With r2SCAN+rVV10, we obtain for Li$_{2}$CO$_{3}$ (001) with a Pt (111) overlayer an interfacial spacing d of 2.69 Å.